Compound; Case; Functional; Remark; Passivation reaction energy (negative if exothermic) exchanging atoms with N2 molecules and O2 molecules, Fermi level at mid-gap of amorphous InGaZnO4 [eV]
single oxygen vacancy flanked by 2 N that substitute for 2 O, near the interface of amorphous SiO2 on amorphous InGaZnO4; 0.3 Å into the amorphous SiO2 from interface 1; HISS; "one site in one model; a nearby site is lower; a lower state of another sort isn't counted; involves a charge at which two N have bonded as N2 or its anion; the defect moves or rebonds away from this site; includes a wider rearrangement of the stack; an unsure charge correction; not checked against measurements"; 5.89